With G₀W₀@r2SCAN, with spin-orbit coupling where it matters, averaged at 300 K, over all directions, we obtain for In₄Se₃S (P6₃mc, hexagonal) a ⟨m_e*⟩ (G₀W₀) of 0.15 m_e. With G₀W₀@r2SCAN, with spin-orbit coupling where it matters, averaged at 300 K, over all directions, we obtain for In₆WO₁₂ (indium tungsten oxide) (R-3, rhombohedral) a ⟨m_e*⟩ (G₀W₀) of 0.241 m_e. With G₀W₀@r2SCAN, with spin-orbit coupling where it matters, averaged at 300 K, over all directions, we obtain for ZnAl2GeN4 (Pmn21) a ⟨m_e*⟩ (G₀W₀) of 0.265 m_e. With G₀W₀@r2SCAN, with spin-orbit coupling where it matters, averaged at 300 K, over all directions, we obtain for ScInTe₃ (scandium indium telluride) (Cmc2₁, orthorhombic) (start: r²SCAN, carriers: electrons) a ⟨m_e*⟩ (G₀W₀) of 0.47 m_e.